Calculated properties

RuOF2 adsorbed on the Ru (0001) facet was studied in optB88-vdW//rev-vdW-DF2 (remark: the same calculation in rev-vdW-DF2 missed its lab check on binding energies; some starts fell apart, so it may be short-lived), where its Gibbs free energy change on adsorption (harmonic) at 200 °C and 10 Pa equals -2.81 eV, its Gibbs free energy change on adsorption (harmonic) at 300 °C and 10 Pa equals -2.53 eV and its Gibbs free energy change on adsorption (harmonic) at 400 °C and 10 Pa equals -2.26 eV.
Isopropoxodimethylaluminium adsorbed on a full inhibitor layer of acetic acid (bound by AcOH + OH* → C2H3O2* + H2O; 5.4 per nm²) on amorphous Al2O3 with 7.2 OH per nm² (1.11 nm² cell) was studied in transition-state theory on optB88-vdW//r2SCAN+rVV10 (remark: not checked against measurements; one patch of a glass that a learned potential made; the reference layer relaxed to a lower form; the slab has a lower form; with estimated vibrations), where its molecular desorption activation energy from the local Arrhenius slope at 250 °C equals 1.44 eV, its log10 of the rate constant for non-dissociative desorption in s⁻¹ at 150 °C equals 5.6, its log10 of the rate constant for non-dissociative desorption in s⁻¹ at 250 °C equals 8.9 and its log10 of the rate constant for non-dissociative desorption in s⁻¹ at 350 °C equals 11.1.